Computed values

Si_Al in ordered In0.5Ga0.25Al0.25P (P3m1) (1 of 4 replaced) was studied in PBE, where its substitutional energy equals 1.66 eV.